## CsCuPTeSe2 (P21/c), temperature: 300, doping: 20
r2SCAN's bands with HSE06's correction to the gap (with spin-orbit coupling) results
calculated E_g with SOC (negative values indicate band overlap): 1.95 eV

## Cs2NiTe2 (Pbam), temperature: 600, doping: 21
r2SCAN's bands with HSE06's correction to the gap (with spin-orbit coupling) results
calculated E_g with SOC (negative values indicate band overlap): 1.84 eV